Simulation summary

B31 nickel monosilicide, dilute As impurity
functional: DFT (r2SCAN)
heat of solution of As: 0.43 eV
heat of solution of As at saturation: 0.53 eV
change of volume by one atom of As: 3.6 Å³